TiHfPb2O6 [Pmm2] by HSE06 -> computed minimum direct band gap 3.695 eV
baddeleyite TiO2 by HSEsol -> computed minimum direct band gap 3.895 eV; vs experimental value: TiO2 (anatase, I41/amd): smallest direct gap = 3.5 eV
NbTaO5 [Pm], (001) plane strained biaxially by -1.2% by HSE06 -> computed minimum direct band gap 4.156 eV
Al2GaInSc8N12 [P-1] by r²SCAN -> computed minimum direct band gap 1.160 eV